- PtTe5 (space group P2/m): DFT (r2SCAN) shear modulus 23 GPa, modulus of elasticity 56 GPa
- AlScMgO<sub>4</sub> (space group #11): r2SCAN+rVV10 shear modulus 80 GPa, modulus of elasticity 208 GPa
- PbK (space group #142): DFT (r2SCAN) shear modulus 8 GPa, modulus of elasticity 20 GPa
- Sc6Ir7Ga16 (space group Fm-3m): DFT (r2SCAN) shear modulus 48 GPa, modulus of elasticity 130 GPa
- RhZr (space group #63): DFT (r2SCAN) shear modulus 33 GPa, modulus of elasticity 92 GPa
- Ag<sub>3</sub>Hf (space group #123): r2SCAN+D4 shear modulus 27 GPa, modulus of elasticity 74 GPa
- Sr3Os2O9 (space group R-3m): DFT (r2SCAN) shear modulus 57 GPa, modulus of elasticity 149 GPa
- VNiF<sub>6</sub> (space group #148): r2SCAN+U shear modulus 35 GPa, modulus of elasticity 77 GPa
- VW (space group Cmmm): DFT (r2SCAN) shear modulus 81 GPa, modulus of elasticity 220 GPa
- Ga2Al2GeO8 (space group C2/m): DFT (r2SCAN) shear modulus 98 GPa, modulus of elasticity 249 GPa
- Ir<sub>2</sub>Ru<sub>3</sub>Ca<sub>2</sub>B<sub>4</sub> (space group #69): DFT (r2SCAN) shear modulus 83 GPa, modulus of elasticity 216 GPa
- beta-Ge3N4 (space group P63/m): DFT (PBEsol) shear modulus 80 GPa, modulus of elasticity 209 GPa; vs observed: Ge3N4 (γ, spinel, Fd-3m): shear modulus 141 GPa (nanoindentation)
- holmium aluminate (HoAlO<sub>3</sub>) (space group #62): DFT (r2SCAN) shear modulus 128 GPa, modulus of elasticity 321 GPa
- Cu<sub>2</sub>SiSe<sub>3</sub> (space group #9): r2SCAN+D4 shear modulus 32 GPa, modulus of elasticity 84 GPa
- LiMnCl3 (space group R-3): DFT (r2SCAN) shear modulus 15 GPa, modulus of elasticity 40 GPa
- La<sub>2</sub>SeF<sub>4</sub> (space group #166): DFT (r2SCAN) shear modulus 44 GPa, modulus of elasticity 116 GPa